Calculations on 3R-Nb2CS2 (r2SCAN lattice parameters and atomic positions) with LAK + Boltzmann transport with a constant mean free path (remark: the same calculation in r2SCAN missed its lab check; without dispersion, so weakly bound layers or chains may lie too far apart; the mean Hall coefficient's sign depends on the scattering that is assumed; so anisotropic that a polycrystal's value can lie far from the mean) yield an ordinary Hall coefficient R_0 at 295 K in a weak field parallel to a (negative for electron-like carriers) of 1.90 ×10⁻¹⁰ m³/C, an ordinary Hall resistivity per unit field ρ_H/B at 295 K for weak B along c (negative for electron-like conduction) of -4.91 ×10⁻¹⁰ m³/C and an orientationally averaged weak-field ordinary Hall coefficient at 295 K of -0.371 ×10⁻¹⁰ m³/C.

Calculations on Zr7As4 (space group C2/m) (r2SCAN-optimized geometry with lattice parameters b < c < a) with PBEsol + Boltzmann transport with a constant relaxation time (remark: the same calculation in r2SCAN missed its lab check on Hall coefficients for a constant mean free path; a component's sign depends on the scattering that is assumed; so anisotropic that a polycrystal's value can lie far from the mean) yield an orientationally averaged weak-field ordinary Hall coefficient at 295 K of 3.09 ×10⁻¹⁰ m³/C.

Calculations on LaMgGa (space group P-62m) (r2SCAN lattice parameters and atomic positions) with r2SCAN+SOC + Boltzmann transport with a constant relaxation time (remark: the same calculation in r2SCAN missed its lab check on Hall coefficients for a constant mean free path; so anisotropic that a polycrystal's value can lie far from the mean) yield an ordinary Hall coefficient R_0 at 295 K in a weak field parallel to a (negative for electron-like carriers) of -106 ×10⁻¹⁰ m³/C, an ordinary Hall resistivity per unit field ρ_H/B at 295 K for weak B along c (negative for electron-like conduction) of 167 ×10⁻¹⁰ m³/C and an orientationally averaged weak-field ordinary Hall coefficient at 295 K of -15.3 ×10⁻¹⁰ m³/C.

With r2SCAN + Boltzmann transport with a constant relaxation time, we obtain for Hf2Hg (space group I4/mmm) (r2SCAN lattice parameters and atomic positions) (remark: this method missed its lab check on Hall coefficients for a constant mean free path; the lattice has imaginary phonons at 295 K in one or more functionals; the mean Hall coefficient's sign depends on the scattering that is assumed) an ordinary Hall coefficient R_0 at 295 K in a weak field parallel to a (negative for electron-like carriers) of -0.993 ×10⁻¹⁰ m³/C, an ordinary Hall resistivity per unit field ρ_H/B at 295 K for weak B along c (negative for electron-like conduction) of 0.792 ×10⁻¹⁰ m³/C and an orientationally averaged weak-field ordinary Hall coefficient at 295 K of -0.398 ×10⁻¹⁰ m³/C.